{"compound": "NiAg11Sn3Sb", "space_group": "Pm", "system": "-3% biaxial strain in the (100) plane", "method": "r2SCAN", "average DOS within approximately ±0.4 eV of the Fermi level [states/eV per atom]": 0.311, "E_strain [meV/atom]": 10.05, "average in-plane stress (tensile positive) [GPa]": -2.745}
{"compound": "CsTe2O6", "space_group": "Fd-3m", "system": "on the lattice of CsSe2O6", "method": "r2SCAN", "average DOS within approximately ±0.4 eV of the Fermi level [states/eV per atom]": 0.086}
{"compound": "platinum arsenide PtAs₂", "space_group": "P3̄m1", "method": "PBE+D3(BJ)", "average DOS within approximately ±0.4 eV of the Fermi level [states/eV per atom]": 0.456}
{"compound": "Ta7Fe6", "space_group": "R-3m", "system": "spins ferromagnetic", "method": "TPSS", "average DOS within approximately ±0.4 eV of the Fermi level [states/eV per atom]": 0.994, "DOS spin polarization near EF [%]": -8.07, "maximum local spin moment [μ_B]": 1.432}
{"compound": "W2HfSnS8", "space_group": "C2/m", "method": "r2SCAN", "average DOS within approximately ±0.4 eV of the Fermi level [states/eV per atom]": 0.377}
{"compound": "tantalum zirconium titanium oxide TaZr₂TiO₈", "space_group": "C2/m", "method": "PBE", "remark": "doubtful", "average DOS within approximately ±0.4 eV of the Fermi level [states/eV per atom]": 0.275, "DOS spin polarization near EF [%]": 64.65}
{"compound": "W3VS6Se2", "space_group": "P3m1", "method": "LDA", "average DOS within approximately ±0.4 eV of the Fermi level [states/eV per atom]": 0.222, "maximum local spin moment [μ_B]": 0.006}
{"compound": "titanium niobium nitride Ti₇NbN₈", "space_group": "C2/m", "system": "-2% uniaxial strain along [100]", "method": "PBEsol", "average DOS within approximately ±0.4 eV of the Fermi level [states/eV per atom]": 0.414, "E_strain [meV/atom]": 4.843, "uniaxial stress σ (positive in tension) [GPa]": -8.116}
{"compound": "intermetallic Ti₃Cu₂Ru", "space_group": "Pmmn", "method": "r2SCAN", "average DOS within approximately ±0.4 eV of the Fermi level [states/eV per atom]": 0.869}
{"compound": "B2 C1 Th1", "space_group": "R3̄m", "method": "PBEsol", "average DOS within approximately ±0.4 eV of the Fermi level [states/eV per atom]": 0.243, "Voigt–Reuss–Hill shear modulus [GPa]": 129.5, "Hill Young's modulus EH [GPa]": 317.1, "elastic stiffness coefficient c11 [GPa]": 421.5, "elastic stiffness coefficient c12 [GPa]": 66.90, "elastic stiffness coefficient c13 [GPa]": 101.0}
{"compound": "intermetallic Ru₁₁Ir", "space_group": "Pmm2", "method": "RPBE", "average DOS within approximately ±0.4 eV of the Fermi level [states/eV per atom]": 0.869}
{"compound": "FePtNi2", "space_group": "Pmm2", "method": "RPBE", "average DOS within approximately ±0.4 eV of the Fermi level [states/eV per atom]": 0.941, "DOS spin polarization near EF [%]": -55.96, "maximum local spin moment [μ_B]": 3.148}
{"compound": "InB3N4", "space_group": "C2/m", "method": "r2SCAN", "average DOS within approximately ±0.4 eV of the Fermi level [states/eV per atom]": 0.096}
{"compound": "tantalum niobium carbide Ta₅NbC₆", "space_group": "P6̄", "system": "at 3 GPa", "method": "PBE", "average DOS within approximately ±0.4 eV of the Fermi level [states/eV per atom]": 0.504}
{"compound": "TaW2MoSe8", "space_group": "P3m1", "method": "PBE", "average DOS within approximately ±0.4 eV of the Fermi level [states/eV per atom]": 0.201}
{"compound": "B2 AuZn", "space_group": "Pm3̄m", "method": "vdW-DF-cx", "average DOS within approximately ±0.4 eV of the Fermi level [states/eV per atom]": 0.223}
{"compound": "hafnium titanium silicide HfTi₇Si₈", "space_group": "Pm", "method": "WC", "average DOS within approximately ±0.4 eV of the Fermi level [states/eV per atom]": 0.402}
{"compound": "tantalum molybdenum sulfide TaMoS₄", "space_group": "P3̄m1", "method": "r²SCAN+D3(BJ)", "remark": "doubtful", "average DOS within approximately ±0.4 eV of the Fermi level [states/eV per atom]": 0.306}
{"compound": "Re1 S2 Ta1 Te2", "space_group": "Imm2", "method": "r2SCAN", "average DOS within approximately ±0.4 eV of the Fermi level [states/eV per atom]": 0.446}
{"compound": "intermetallic HfMn₆Ga₆", "space_group": "P6/mmm", "method": "PBE", "average DOS within approximately ±0.4 eV of the Fermi level [states/eV per atom]": 0.921, "DOS spin polarization near EF [%]": 40.04, "maximum local spin moment [μ_B]": 1.357}
{"compound": "zirconium tungsten molybdenum sulfide ZrWMo₂S₈", "space_group": "Pmm2", "system": "+2% uniaxial strain along [100], other dimensions held", "method": "optB88-vdW", "remark": "doubtful: the average over energy may be far from the value at the Fermi level itself, and can even change the other way", "average DOS within approximately ±0.4 eV of the Fermi level [states/eV per atom]": 0.312}
{"compound": "B1 P2 Sc1", "space_group": "Amm2", "method": "TPSS", "average DOS within approximately ±0.4 eV of the Fermi level [states/eV per atom]": 0.210}
{"compound": "B2 In1 N3", "space_group": "R32", "method": "rev-vdW-DF2", "average DOS within approximately ±0.4 eV of the Fermi level [states/eV per atom]": 0.274}
{"compound": "cobalt nickel silicide CoNi₃Si₈", "space_group": "Pm3̄m", "system": "-0.75% biaxial strain in the (001) plane", "method": "PBEsol", "remark": "doubtful", "average DOS within approximately ±0.4 eV of the Fermi level [states/eV per atom]": 0.168}